- Rb2Li3Mn3O8 (space group P222): r2SCAN+U largest atom-resolved magnetic moment 3.15 μB, μ_0M_s 0.00 T, magnetic energy difference ΔE = E_other − EFM (lowest-energy other order) -39 meV per magnetic atom
- LiY2CuSe4 (space group R3m): r²SCAN magnetization M 0.0 Bohr magnetons per atom